1. AlN, C–Ga defect pair (C_N–Ga_Al), charge +1, spin 1, about C1 symmetry, nucleus: N with 4 Al at 1.86 to 1.91 Å, 3.07 Å from the atom with the most spin: r2SCAN on HSE06 geometries ¹⁴N nuclear quadrupole coupling constant 0.43 MHz, local spin population from Voronoi analysis 0.068 electrons